Calculated properties

Formula	Space group	Case	Functional	Result	experiment
triclinic Fe1 Mg7 O16 Si4	P-1	-	r2SCAN+U and HSE06	electronic dielectric constant 2.77; ionic part of the relative permittivity 4.28; refr. index 1.66; birefringence 0.048; sub-gap reflectivity R 0.062; αe 25.9 Å³ per formula unit	Mg1.750Fe0.250SiO4 (alloy, olivine, Pnma): refractive index 1.6726 (single crystal, at 589 nm, middle principal value, natural crystal, Fe includes minor Mn, Abbe crystal refractometer)
triclinic TlC3H2S	P-1	electrons as charge carriers	HSE06 + SOC	Seebeck coefficient at 900 K and a carrier concentration of 1e+18 cm⁻³ -683 μV K⁻¹; Seebeck coefficient at 900 K and a carrier concentration of 1e+19 cm⁻³ -485 μV K⁻¹; Seebeck coefficient at 900 K and a carrier concentration of 1e+20 cm⁻³ -295 μV K⁻¹; Seebeck coefficient at 900 K and a carrier concentration of 1e+21 cm⁻³ -126 μV K⁻¹	-